When a Se dopant on an O site in LiNbO3-type lithium metatantalate is calculated with DD-RSH-CAM, the distance from the Se atom to its nearest neighbour, O (charge +4) is 1.76 Å, the displacement of the Se atom from the lattice site (charge +4) is 1.62 Å, the distance from the Se atom to its nearest neighbour, O (charge +2) is 1.82 Å, the displacement of the Se atom from the lattice site (charge +2) is 0.79 Å, the distance from the Se atom to its nearest neighbour, Li (charge 0) is 2.26 Å and the displacement of the Se atom from the lattice site (charge 0) is 0.50 Å.